compound, space group, theory, result, experimental value
Mg2GeSiN4, Pmn21, r2SCAN, D_calc 3.83 g/cc; energy above the convex hull of competing phases 55 meV/atom; cohesive energy of the solid 4.89 eV/atom, -
Ga2GeSe, "P-4m2, No. 115", r2SCAN+rVV10, D_calc 5.15 g/cc; energy above the convex hull of competing phases 17 meV/atom; cohesive energy of the solid 3.53 eV/atom, -
Ti7TaC8, "Fm-3m, No. 225", r2SCAN, D_calc 6.19 g/cc; energy above the convex hull of competing phases -2 meV/atom; cohesive energy of the solid 7.33 eV/atom; density of states at the Fermi energy 0.17 per eV per atom, -
SmInS3, "Pnma, No. 62", r2SCAN+rVV10, D_calc 5.75 g/cc; energy above the convex hull of competing phases 58 meV/atom, "SmInS3 (orthorhombic, Pbam): density 5.08 g/cm³ (directly measured density)"
Ni4Zn3Ge, "I4/mmm, No. 139", r2SCAN, D_calc 8.93 g/cc; energy above the convex hull of competing phases 17 meV/atom; cohesive energy of the solid 3.60 eV/atom; density of states at the Fermi energy 0.57 per eV per atom, -
ZnSc2O4 spinel, -, r2SCAN+rVV10, D_calc 4.42 g/cc; energy above the convex hull of competing phases 41 meV/atom; cohesive energy of the solid 6.30 eV/atom, -
PdSbAs, "P2_13, No. 198", r2SCAN+rVV10, D_calc 8.23 g/cc; energy above the convex hull of competing phases 10 meV/atom; cohesive energy of the solid 3.78 eV/atom; density of states at the Fermi energy 0.24 per eV per atom, -
Y2Mg3, "I4/mmm, No. 139", r2SCAN, D_calc 3.11 g/cc; energy above the convex hull of competing phases 31 meV/atom; cohesive energy of the solid 2.75 eV/atom; density of states at the Fermi energy 0.46 per eV per atom, -
palmierite-type Ba3Nb2O8, -, r2SCAN, D_calc 5.32 g/cc; energy above the convex hull of competing phases 24 meV/atom; cohesive energy of the solid 6.37 eV/atom, -
pseudobrookite-type Sc2TiO5, -, r2SCAN+U, D_calc 3.61 g/cc; energy above the convex hull of competing phases 7 meV/atom, -
HfWO4, "I4_1/amd, No. 141", r2SCAN+U, D_calc 11.25 g/cc; energy above the convex hull of competing phases 46 meV/atom, -
Ta3Cu, P4/mmm, r2SCAN, D_calc 15.28 g/cc; energy above the convex hull of competing phases 92 meV/atom; cohesive energy of the solid 6.86 eV/atom; density of states at the Fermi energy 0.88 per eV per atom, -
calcium selenate, "Pbcn, No. 60", r2SCAN, D_calc 4.05 g/cc; energy above the convex hull of competing phases 180 meV/atom; cohesive energy of the solid 4.28 eV/atom, "CaSeO4 (tetragonal, I41/a): density 3.93 g/cm³"
SrGa4O7, "C2/c, No. 15", r2SCAN, D_calc 4.65 g/cc; energy above the convex hull of competing phases 4 meV/atom; cohesive energy of the solid 5.06 eV/atom, -
Ba3LaAu4, "P4/mmm, No. 123", r2SCAN, D_calc 9.13 g/cc; energy above the convex hull of competing phases 33 meV/atom; cohesive energy of the solid 3.75 eV/atom; density of states at the Fermi energy 0.81 per eV per atom, -
Sc2PdGe, "P2_1/m, No. 11", r2SCAN, D_calc 5.81 g/cc; energy above the convex hull of competing phases 13 meV/atom; density of states at the Fermi energy 0.17 per eV per atom, -
RbOs2O6 beta-pyrochlore, -, r2SCAN, D_calc 7.22 g/cc; energy above the convex hull of competing phases -27 meV/atom; cohesive energy of the solid 5.12 eV/atom; density of states at the Fermi energy 0.25 per eV per atom, -
Y2Co3Ru, "R-3m, No. 166", r2SCAN, D_calc 7.76 g/cc; energy above the convex hull of competing phases 22 meV/atom; cohesive energy of the solid 4.96 eV/atom; density of states at the Fermi energy 0.51 per eV per atom, -
iron aluminate spinel, -, r2SCAN, D_calc 4.29 g/cc; energy above the convex hull of competing phases 47 meV/atom; cohesive energy of the solid 6.04 eV/atom, "density 4.265 g/cm³ (hercynite, X-ray density)"
Nb5Ge, "Cmmm, No. 65", r2SCAN, D_calc 8.51 g/cc; energy above the convex hull of competing phases 67 meV/atom; cohesive energy of the solid 6.20 eV/atom; density of states at the Fermi energy 0.70 per eV per atom, -
beta-sodium aluminate, -, r2SCAN, D_calc 2.77 g/cc; energy above the convex hull of competing phases -107 meV/atom; cohesive energy of the solid 5.40 eV/atom, density 2.69 g/cm³
Sr12Co10O27, "P1, No. 1", r2SCAN+U, D_calc 5.28 g/cc; energy above the convex hull of competing phases 12 meV/atom, -
ThAl4Si2, "Cmmm, No. 65", r2SCAN, D_calc 5.27 g/cc; energy above the convex hull of competing phases 36 meV/atom; cohesive energy of the solid 4.47 eV/atom; density of states at the Fermi energy 0.39 per eV per atom, -
MgHgSi2P4, "I-4, No. 82", r2SCAN, D_calc 4.01 g/cc; energy above the convex hull of competing phases -5 meV/atom; cohesive energy of the solid 3.46 eV/atom, -
Sn4Sb3, "R-3m, No. 166", rev-vdW-DF2, D_calc 6.68 g/cc; energy above the convex hull of competing phases -14 meV/atom; density of states at the Fermi energy 0.34 per eV per atom, -
HfZrTaW3, "R3m, No. 160", r2SCAN, D_calc 14.85 g/cc; energy above the convex hull of competing phases -4 meV/atom; cohesive energy of the solid 7.45 eV/atom; density of states at the Fermi energy 0.45 per eV per atom, -
NaRh2O4, Pnma, r2SCAN, D_calc 6.63 g/cc; energy above the convex hull of competing phases -26 meV/atom; cohesive energy of the solid 4.54 eV/atom; density of states at the Fermi energy 0.18 per eV per atom, -
PbMn2O6, "P-31m, No. 162", r2SCAN+U, D_calc 7.11 g/cc; energy above the convex hull of competing phases -30 meV/atom, -
Na2Zn2Al, "Immm, No. 71", r2SCAN, D_calc 3.10 g/cc; energy above the convex hull of competing phases 45 meV/atom; cohesive energy of the solid 1.74 eV/atom; density of states at the Fermi energy 0.29 per eV per atom, -
Sc2SeS2, "Immm, No. 71", r2SCAN+rVV10, D_calc 3.43 g/cc; energy above the convex hull of competing phases 16 meV/atom; cohesive energy of the solid 5.56 eV/atom, -
Zr2Ta2C3, R-3m, r2SCAN, D_calc 10.28 g/cc; energy above the convex hull of competing phases 4 meV/atom; density of states at the Fermi energy 0.23 per eV per atom, -
pyrite-type PtSb2, Pa-3, r2SCAN, D_calc 10.59 g/cc; energy above the convex hull of competing phases -183 meV/atom; cohesive energy of the solid 4.12 eV/atom; density of states at the Fermi energy 0.04 per eV per atom, "density 10.91 g/cm³ (geversite, pyrite type)"